First-principles data

We ran PBEsol on a freestanding sheet of Pt3TeSSe4 and found that its energy of mixing from Pt3S2Se4 and Pt3Te2Se4 as such sheets is 12.42 meV/atom.